Computed values

Crystal  Case  Functional  Remark  Result
α-cristobalite SiO2(101) with 2.4 OSiMe3 and 2.4 OH per nm²  Cl atom (bonded to Ta; Cl-Ta 2.32 Å; one of 4 alike) of intact adsorbed TaCl5, coverage 0.61 per nm²  PBEsol ΔSCF on r2SCAN+rVV10 geometries  not checked against measurements; one of several forms of this termination  Cl 2p3/2 XPS peak shift on the binding-energy scale (zero at Cl bonded to Ta in gas-phase TaCl₅, with its heavy neighbor 2.27 Å away) -2.34 eV
heavily cerium-doped β-Ga₂O₃ (C2/m) with dopants occupying 4.17% of the gallium sites (1.6×10²¹ atoms/cm³)  ordered array of neutral impurities, 6 nearest-neighbor O, pure host's r2SCAN lattice, local symmetry C_s, spin-orbit coupling neglected  DFT-r2SCAN  not checked against measurements; dopant states pin the Fermi level, so the carrier count is an estimate  Fermi energy measured from the bottom of the conduction band for rigid filling of the undoped host bands with as many electrons 0.566 eV; rigid-band density of states at the Fermi level of the undoped host at the same electron concentration 9.7e+20 per eV per cm³
single Br atom on freestanding graphene with a pore formed by removing one C₆ ring and replacing the 6 edge atoms with N  in the landing configuration  RPBE-D3(0) on r2SCAN+rVV10 geometries  -  total spin magnetic moment 1 μB
Co–Br pair (neutral atoms, isolated)  different orbitals for different spins, lowest state found  scalar-relativistic r2SCAN  -  expectation value of the S² operator with the atoms 0.25 Å apart 0.00; expectation value of the S² operator with the atoms 0.3 Å apart 0.00; expectation value of the S² operator with the atoms 0.35 Å apart 2.00; expectation value of the S² operator with the atoms 0.4 Å apart 2.01; expectation value of the S² operator with the atoms 0.45 Å apart 6.00; expectation value of the S² operator with the atoms 0.5 Å apart 0.00